Computed values

Boltzmann equation in r²SCAN, with O's mass set to 12 gives Zn2GaO2N in Cmc21 (temperature: 300, mass of: O, mass: 12.0) a relative coherence contribution to the lattice thermal conductivity at 300 K (BTE, r2SCAN, one element's mass changed) of 0.57 %, a Γ_4ph/Γ_total of heat-carrying phonons at 300 K (r2SCAN, BTE, mass of one element changed) of 7.5 %, a phonon MFP at 50% κL accumulation at 300 K from the r2SCAN BTE with the atomic mass of one element modified of 188.6 nm, a κL along a at 300 K (BTE, r2SCAN, one element's mass modified) of 35.06 W/(m K), a phonon thermal conductivity along the b axis at T = 300 K from r²SCAN Boltzmann transport calculations with the mass of one atomic species modified of 39.19 W/(m K) and a r²SCAN Boltzmann transport lattice thermal conductivity κ_lat along c at 300 K with an artificial mass for one element of 43.66 W/(m K).

derived from AMSET without the carriers' screening of phonons (r²SCAN's bands fitted to HSE06's, with spin-orbit coupling), and from the phonons' Boltzmann equation (r²SCAN) gives MgZnO2 in P3m1 a figure of merit zT at 900 K and optimal electron doping, with κl scaled from its 300 K value of 0.0181.

isotropic Eliashberg theory in PBEsol predicts that TiSn2 in Fddd has an isotropic Eliashberg Tc of 1.3 K.

Boltzmann equation in r²SCAN+U gives CaCoGeO4 in Pnma a proportion of κ_lat due to intermode phonon tunnelling at 300 K (Boltzmann transport, r²SCAN+U) of 6.92 % and an average phonon linewidth-to-frequency ratio at 300 K from the Boltzmann transport equation with r2SCAN+U of 2.19 %.

r2SCAN gives AgMg2InS4 in Pmn21 a net magnetic moment μ of 0.0 Bohr magnetons per atom.

r²SCAN+rVV10 predicts that NbBO4 in I41/amd has a net magnetic moment μ of 0.0 Bohr magnetons per atom.

r²SCAN+rVV10 predicts that Gd4O4Se3 in Amm2 has a K0 of 96 GPa.

PBEsol predicts that MoNi8 in I4/mmm has a modulus of rigidity of 100 GPa and a Young's modulus of 264 GPa.

r2SCAN predicts that Ti3GaO in Cmcm has a line resistivity at 8 nm linewidth and 300 K (square cross-section, r2SCAN with any spin-orbit coupling correction) of 31.9 uOhm cm, a τ_Drude(300 K) of 8.4 fs, a Ziman resistivity ρe-ph at T = 77 K (r²SCAN plus SOC correction, if any) of 5.90 uOhm cm, an intraband plasma energy at the r2SCAN level of 3.26 eV, a r2SCAN phonon-limited temperature coefficient of resistivity α at 300 K with any correction for spin-orbit coupling of 0.396 % per K and a ratio of worst-direction to best-direction resistivity in r2SCAN, after any SOC correction of 5.35.

AMSET without the carriers' screening of phonons (r²SCAN's bands fitted to HSE06's, with spin-orbit coupling) predicts that potassium stannate (K2SnO3) in Pnma has a ratio of POP to total scattering rate for electrons in the pristine crystal at T = 900 K of 99 %, an n-type power factor anisotropy at 900 K (AMSET, best-axis peak over worst-axis value at the same doping) of 1.7, an AMSET-calculated best-axis power factor (PF) at 900 K, maximized over electron concentration of 2.3 μW/(cm K²), an AMSET n-type conductivity at 900 K for n = 10¹⁹ cm⁻³ of 8 S/cm and an electron mobility at n = 10¹⁹ cm⁻³ and 900 K (AMSET) of 5 cm²/Vs.

r2SCAN gives ordered Mg0.5Cd0.5SiP2 in I-4 a mass per unit volume of 3.13 g/cm³, a formation energy with respect to competing phases of -2 meV/atom and an E_coh of 3.62 eV atom⁻¹.

rev-vdW-DF2 predicts that dinitrogen monoxide (N2O) in Pnma has an average volume per atom of 16 Å³ per atom.

HSE06+D3 predicts that TaI2Br2 in Immm has a calculated Eg of 1.8 eV.

r2SCAN predicts that Ti3CrAl2 in P-3m1 has a formation energy per atom of -0.3 eV atom⁻¹.

G0W0@r²SCAN predicts that zinc telluride (ZnTe) in P63mc (start: r²SCAN) has a lowest direct Eg^QP (G0W0 from r2SCAN) of 2.50 eV and a direct QP gap minus fundamental QP gap (G_0W_0 from r2SCAN) of 0.00 eV. In the lab, ZnTe (F-43m) shows a band gap of 2.3 eV (300 K).

r2SCAN predicts that Y2Ir5P2 in P4/mmm has a mass per unit volume of 13.75 g/cm³, a formation energy with respect to competing phases of 11 meV/atom, an E_coh of 6.59 eV atom⁻¹ and a density of states at the Fermi level of 0.30 per eV per atom.

the Boltzmann equation for a metal (r²SCAN, scaled by Ziman's formula, with PBEsol's spin-orbit correction) predicts that Hf4C3N in R-3m has a Ziman resistivity ρe-ph at T = 77 K (r²SCAN plus SOC correction, if any) of 1.20 uOhm cm.

derived from AMSET without the carriers' screening of phonons (r²SCAN's bands fitted to HSE06's, with spin-orbit coupling), and from the phonons' Boltzmann equation (r²SCAN+rVV10) gives Rb2Zn5As4 in Cmcm a figure of merit zT at 600 K and optimal electron doping, with κl scaled from its 300 K value of 0.466.

AMSET (on r²SCAN's bands) predicts that ordered ZnGe0.5Si0.5N2 in P21 has a photodiode electron mobility μn of 541.6 cm²/Vs and a photodiode hole mobility μh of 31.6 cm²/Vs.

r2SCAN predicts that lithium metathiogermanate (Li2GeS3) in Cc has an ε∞ (r2SCAN) of 4.41.

Meep, on r²SCAN with the gap of HSE06 gives Ca3Sn2O7 in Cmc21 a wire grid polarizer contrast ratio at 248 nm of 2.5 dB and a wire-grid transmittance T at λ = 248 nm of 90 %.

r2SCAN gives Nb5B6 in Cmmm a line resistivity at 8 nm linewidth and 300 K (square cross-section, r2SCAN with any spin-orbit coupling correction) of 24.3 uOhm cm, an electron Drude lifetime τD at T = 300 K from r2SCAN, with spin–orbit correction if any of 15.5 fs, a Ziman resistivity ρe-ph at T = 77 K (r²SCAN plus SOC correction, if any) of 0.81 uOhm cm, a bare plasma frequency from the r2SCAN functional, after any correction for spin-orbit effects of 5.04 eV, a phonon-limited (1/ρ)(dρ/dT) at T = 300 K of 0.459 % per K and a ratio of worst-direction to best-direction resistivity in r2SCAN, after any SOC correction of 1.27.

r2SCAN gives Li2Pt3Ge in P4332 an average volume per atom of 16 Å³ per atom.

r2SCAN gives Mn3PdS6 in C2/m an average volume per atom of 18 Å³ per atom.